When tetragonal Mn2Ir (space group I4/mmm) is calculated with r2SCAN, the maximum on-site magnetic moment is 3.71 μ_B, the magnetic polarization J is 0.00 T, the magnitude of the spin polarization at the Fermi level is 0.0 % and the E(lowest non-FM order) − E(FM) is -347.9 meV per magnetic atom.